Calculated properties

- Pt2Mo-type Ni2V, r²SCAN geometry, a < b < c setting: HSE06 + Boltzmann transport with a constant mean free path (remark: the same calculation in r2SCAN missed its lab check; so anisotropic that a polycrystal's value can lie far from the mean) nH(295 K) from the magnitude of the mean Hall coefficient 27.5 ×10²² cm⁻³, μH(295 K) per nm of mean free path 0.342 cm² V⁻¹ s⁻¹
- LiPdIn2 (Fm-3m), r2SCAN structure: r2SCAN + SOC + Boltzmann transport with a constant mean free path (remark: the same calculation in r2SCAN missed its lab check) nH(295 K) from the magnitude of the mean Hall coefficient 3.31 ×10²² cm⁻³, μH(295 K) per nm of mean free path 1.54 cm² V⁻¹ s⁻¹